Calculated properties

DD-r2SCAN run on hexagonal La2O3 (P-3m1, #164), La-site C, net spin 2 μB at charge -3 and 1 μB at charge -4 (remark: the same atoms are lower as another defect) finished: transition level (4-/3-) above Ev = 4.85 eV, transition level (4-/3-) below Ec = 1.19 eV
HSE06 run on HfO2 (Pca21), La on Hf's site next to Ta on Hf's site, in its lowest form at each charge (remark: not checked against measurements) finished: transition level (3-/-) above Ev = 5.25 eV, shift per unit pressure of the (-1/-3) defect level measured from the valence band edge, ET − EV = 15 meV/GPa, d(EC − ET)/dp, -1/-3 level = -7 meV/GPa
r²SCAN run on ordered Hf0.5Zr0.5O2 (Pc, #7), O self-interstitial, net spin 0 μB at charge 0 and 1 μB at charge -1 (remark: one charge is never the lowest (negative U); this method missed its lab check) finished: acceptor ionization energy (-/0) = 1.85 eV, acceptor level (-/0) below Ec = 2.62 eV
G₀W₀@r2SCAN + r2SCAN relaxation energies run on Si2CN4 (Aea2, #41), Si-site Rh (remark: less sure for a partly filled d or f shell; the host's gap may be too narrow; not converged with the cell's size; not checked against measurements) finished: donor level (0/+) above Ev = 1.47 eV, acceptor ionization energy (-/0) = 2.77 eV, double acceptor level (2-/-) above Ev = 4.42 eV
r2SCAN+rVV10 on r2SCAN geometries run on an extra Mg atom in amorphous Zn2SiO4, mean over cells' lowest sites (remark: not checked against measurements; a learned potential made the glass; charge or spin leaves the guest in some cells; a charge between them is left out, as it didn't stay on the guest) finished: transition level (0/2+) above Ev = 2.33 eV
HSE06 run on zincblende GaAs, Ga on the As site neighboring As-site Si, in its lowest form at each charge (remark: the spin is unsure) finished: donor level (0/+) above Ev = 0.10 eV, shift per unit pressure of the (+1/0) defect level measured from the valence band edge, ET − EV = -12 meV/GPa, d(EC − ET)/dp, +1/0 level = 129 meV/GPa
HSE06 run on rhombohedral BaTiO3 (R3m), Mg on Ba's site (remark: the carriers may be the host's own; a charge may not be stable; the host's gap is unsure) finished: transition level (0/2+) above Ev = 1.01 eV, transition level (0/2+) below Ec = 3.15 eV
DD-RSH-CAM run on α-GeSe (Pnma, #62), Se-site Bi (remark: may be too deep; spin-orbit coupling matters here, and is left out; a charge may not be stable; this method missed its lab check) finished: acceptor ionization energy (-/0) = 0.43 eV, acceptor level (-/0) below Ec = 0.88 eV
HSE06 run on cubic Y2O3 (Ia-3, #206), Y-site Hf neighboring an O monovacancy, in its lowest form at each charge (remark: not checked against measurements) finished: donor level (0/+) above Ev = 5.07 eV, shift per unit pressure of the (+1/0) defect level measured from the valence band edge, ET − EV = 11 meV/GPa, d(EC − ET)/dp, +1/0 level = 18 meV/GPa
DD-r2SCAN run on Si2N2O (Cmc2_1, #36), N on the O site neighboring N on the O site, in its lowest form at each charge (remark: not checked against measurements) finished: double donor level (+/2+) above Ev = 0.87 eV, shift per unit pressure of the (+2/+1) defect level measured from the valence band edge, ET − EV = -5 meV/GPa, d(EC − ET)/dp, +2/+1 level = 68 meV/GPa
DD-r2SCAN run on rutile SnO2 (P42/mnm), Os on Sn's site, net spin 3 μB at charge +1 and 2 μB at charge 0 finished: donor level (0/+) above Ev = 2.69 eV, donor ionization energy (0/+) = 1.29 eV
HSE06 run on zincblende ZnTe, Zn-site Cu, net spin 1 μB at charge 0 and 0 μB at charge -1 finished: acceptor ionization energy (-/0) = 0.20 eV, acceptor level (-/0) below Ec = 2.04 eV [experiment: ZnTe (F-43m): defect level above the valence band = 148 meV, or 0.148 eV (for Cu, acceptor)]
DD-r2SCAN run on zincblende CdTe, Cd-site Ge, in its lowest form at each charge (remark: not checked against measurements) finished: double donor level (+/2+) above Ev = 0.59 eV, shift per unit pressure of the (+2/+1) defect level measured from the valence band edge, ET − EV = -9 meV/GPa, d(EC − ET)/dp, +2/+1 level = 93 meV/GPa
DD-RSH-CAM run on CaF2 (Fm-3m), interstitial Cr (remark: a lower state may be missing; less sure for a partly filled d or f shell; the host's gap may be too wide; this method missed its lab check) finished: transition level (3-/-) above Ev = 11.96 eV, transition level (3-/-) below Ec = 1.39 eV, transition level (4-/3-) above Ev = 12.41 eV, transition level (4-/3-) below Ec = 0.93 eV
HSE06 run on α-quartz SiO2 (P3_221, #154), Si-site C neighboring Si-site Ge, net spin 0 μB at charge 0 and 1 μB at charge -1 (remark: one charge is never the lowest (negative U)) finished: acceptor ionization energy (-/0) = 6.73 eV, acceptor level (-/0) below Ec = 1.09 eV
HSE06 run on ordered In0.5Al0.5P (P-4m2, #115), Al-site Ba (remark: a charge may not be stable; not checked against measurements) finished: transition level (0/2+) above Ev = 0.11 eV, transition level (0/2+) below Ec = 2.15 eV
G₀W₀@r2SCAN + r2SCAN relaxation energies run on zinc-blende ZnS (F-43m), C on S's site (remark: the host's gap may be too narrow; not converged with the cell's size; not checked against measurements) finished: double acceptor level (2-/-) above Ev = 2.17 eV
DD-r2SCAN run on rutile GeO2, Ge-site Al neighboring Ge-site Al, in its lowest form at each charge (remark: the pair may not be bound; not checked against measurements) finished: double acceptor level (2-/-) above Ev = 1.54 eV, shift per unit pressure of the (-1/-2) defect level measured from the valence band edge, ET − EV = 3 meV/GPa, d(EC − ET)/dp, -1/-2 level = 49 meV/GPa
G₀W₀@r2SCAN + r2SCAN relaxation energies run on zincblende Ge0.5Si0.5 (F-43m, #216), Ge-site Ca (remark: not converged with the cell's size; a charge may not be stable; not checked against measurements) finished: acceptor ionization energy (-/0) = 0.49 eV
r²SCAN run on alpha-Al2O3 (R-3c, #167), interstitial Ta, net spin 2 μB at charge -1 and 1 μB at charge -2, in a metastable form at charge -1 (remark: one charge is never the lowest (negative U); this method missed its lab check) finished: double acceptor level (2-/-) above Ev = 5.27 eV, double acceptor level (2-/-) below Ec = 1.88 eV
G₀W₀@r2SCAN + r2SCAN relaxation energies run on rhombohedral YOF (R-3m, #166), Y-site Rh (remark: less sure for a partly filled d or f shell; the carriers may be the host's own; a charge may not be stable; the host's gap may be too narrow; not converged with the cell's size; not checked against measurements) finished: triple acceptor level (3-/2-) above Ev = 6.36 eV
HSE06 run on InGaZnO4 (P2/m, #10), Ga on the Zn site neighboring Zn on the Ga site, with its cations ordered, net spin 1 μB at charge +1 and 0 μB at charge 0, in a metastable form at charge 0 finished: donor level (0/+) above Ev = 0.28 eV, donor ionization energy (0/+) = 2.73 eV
HSE06 run on zinc-blende AlAs (F-43m), vacancy of Al, net spin 3 μB at charge 0 and 2 μB at charge -1 (remark: the spin is unsure) finished: acceptor ionization energy (-/0) = 0.73 eV, acceptor level (-/0) below Ec = 1.36 eV
HSE06 run on diamond cubic Si (Fd-3m), Te on Si's site next to a vacancy of Si, in its lowest form at each charge (remark: the spin is unsure) finished: donor level (0/+) above Ev = 0.52 eV, shift per unit pressure of the (+1/0) defect level measured from the valence band edge, ET − EV = 7 meV/GPa, d(EC − ET)/dp, +1/0 level = -25 meV/GPa
HSE06 run on BN (F-43m), Si on B's site next to Si on B's site, in its lowest form at each charge (remark: not checked against measurements) finished: donor level (0/+) above Ev = 4.38 eV, shift per unit pressure of the (+1/0) defect level measured from the valence band edge, ET − EV = 4 meV/GPa, d(EC − ET)/dp, +1/0 level = -1 meV/GPa
HISS run on MgO (Fm-3m), Ge on Mg's site, net spin 0 μB at charge +2 and 1 μB at charge +1 (remark: one charge is never the lowest (negative U); this method missed its lab check) finished: double donor level (+/2+) above Ev = 5.38 eV, double donor level (+/2+) below Ec = 2.43 eV
HSE06 on r2SCAN geometries run on interstitial Cr impurity in hydrogenated silicon carbonitride dielectric (amorphous SiCN:H, [H] = 39 at.%), mean over cells' lowest sites (remark: not checked against measurements; the glass is a bond-switching model) finished: double donor level (+/2+) above Ev = 1.53 eV, donor level (0/+) above Ev = 2.05 eV
r²SCAN run on monoclinic Ga2O3, Ga-site Ca neighboring interstitial H, on the Ga site with 6 O neighbours at a mean 2.00 Å, net spin 1 μB at charge +1 and 0 μB at charge 0 (remark: one charge would lose its carrier to a band; this method missed its lab check) finished: donor level (0/+) above Ev = -0.08 eV, donor ionization energy (0/+) = 3.10 eV
HSE06 run on wurtzite AlN (P63mc), Ir on Al's site, net spin 1 μB at charge -3 and 0 μB at charge -4 (remark: an unsure charge correction) finished: transition level (4-/3-) above Ev = 5.55 eV, transition level (4-/3-) below Ec = 0.05 eV
G₀W₀@r2SCAN + r2SCAN relaxation energies run on ordered Mg0.25Zn0.75Se (P-43m, #215), Mg-site Cu, an ordered alloy (remark: less sure for a partly filled d or f shell; the host's gap may be too narrow; not converged with the cell's size; not checked against measurements) finished: acceptor ionization energy (-/0) = 1.26 eV
r²SCAN run on 4H-SiC, Si monovacancy neighboring interstitial O, on the quasi-cubic site of Si, net spin 1 μB at charge -1 and 0 μB at charge -2, in a metastable form at charge -1 (remark: the same atoms are lower as another defect; this method missed its lab check) finished: double acceptor level (2-/-) above Ev = 2.26 eV, double acceptor level (2-/-) below Ec = 0.35 eV
r2SCAN+rVV10 on r2SCAN geometries run on single interstitial Ni atom in a-Zn2SiO4, mean over cells' lowest sites (remark: not checked against measurements; a learned potential made the glass) finished: double donor level (+/2+) above Ev = 2.06 eV